r²SCAN+U gives Na14Cu7Ti5Sn2O28 in C2/m a bulk modulus B_0 of 110 GPa.

r²SCAN predicts that orthorhombic MgPd2PtAl2 in Pmc2_1, #26 has an elastic shear modulus of 43 GPa and an E of 119 GPa.

GGA-PBEsol gives the (11-20) surface of rhombohedral Ni4Be3Si2 in R-3m, #166 (no spin) a surface energy per unit area of 2.10 J m-2.

r²SCAN gives ScNiGa2 in Cmcm a crystal density of 6.60 g cm⁻³, a decomposition energy ΔE_d (compound minus competing phases) of -44 meV/atom, an E_coh of 4.28 eV/atom and a DOS(E_F) of 0.36 per eV per atom.